Calculated properties

Crystal; Case; Functional; Remark; Result
an isolated pair of neutral K atoms; lowest electronic state found, relative to the separate atoms; scalar-relativistic PBE0; not checked against measurements; "interaction energy (0.5 Å apart) 841.9 eV; interaction energy (0.6 Å apart) 516.7 eV; interaction energy (0.7 Å apart) 338.5 eV; interaction energy (0.8 Å apart) 218.6 eV; interaction energy (0.9 Å apart) 142.0 eV; interaction energy (1 Å apart) 96.39 eV"
an isolated pair of neutral Zn and Pd atoms; lowest electronic state found, relative to the separate atoms; scalar-relativistic ωB97M-V; not checked against measurements; "interaction energy (0.7 Å apart) 616.9 eV; interaction energy (0.8 Å apart) 370.9 eV; interaction energy (0.9 Å apart) 231.9 eV; interaction energy (1 Å apart) 147.3 eV; interaction energy (1.1 Å apart) 94.20 eV; interaction energy (1.2 Å apart) 60.15 eV"
isolated neutral Rh–Pd diatomic system; lowest electronic state found, relative to the separate atoms; scalar-relativistic r²SCAN; not checked against measurements; "interaction energy (1.4 Å apart) 30.17 eV; interaction energy (1.5 Å apart) 18.11 eV; interaction energy (1.6 Å apart) 10.40 eV; interaction energy (1.8 Å apart) 2.251 eV; interaction energy (2 Å apart) -0.764 eV; interaction energy (2.2 Å apart) -1.608 eV"
isolated neutral Ru–La diatomic system; lowest electronic state found, relative to the separate atoms; scalar-relativistic MP2; not checked against measurements; "interaction energy (0.6 Å apart) 1887.8 eV; interaction energy (0.7 Å apart) 1085.8 eV; interaction energy (0.8 Å apart) 661.0 eV; interaction energy (0.9 Å apart) 413.7 eV; interaction energy (1 Å apart) 253.6 eV; interaction energy (1.1 Å apart) 153.8 eV"
isolated neutral Cl–Bi diatomic system; lowest electronic state found, relative to the separate atoms; scalar-relativistic CCSD(T); not checked against measurements; interaction energy (0.9 Å apart) 270.9 eV
isolated neutral Br–Tl diatomic system; lowest electronic state found, relative to the separate atoms; scalar-relativistic MP2; "not checked against measurements; lacks spin-orbit coupling, which matters here"; "interaction energy (1.8 Å apart) 5.296 eV; interaction energy (2 Å apart) -0.244 eV; interaction energy (2.2 Å apart) -2.762 eV"
isolated neutral Ar–Nb diatomic system; lowest electronic state found, relative to the separate atoms; scalar-relativistic MP2; not checked against measurements; "interaction energy (0.35 Å apart) 3682.5 eV; interaction energy (0.4 Å apart) 2585.7 eV; interaction energy (0.45 Å apart) 1839.1 eV; interaction energy (0.5 Å apart) 1349.7 eV; interaction energy (0.6 Å apart) 786.2 eV; interaction energy (0.7 Å apart) 488.4 eV"
an isolated pair of neutral Hf and Au atoms; lowest electronic state found, relative to the separate atoms; scalar-relativistic MP2; "not checked against measurements; lacks spin-orbit coupling, which matters here; less sure, as one determinant describes the pair poorly"; interaction energy (1.5 Å apart) 27.31 eV